DFT results

Tl2Hg3Se3S in P-1 was studied in HSE06+D3, where its volume equals 26.1 Å³/atom.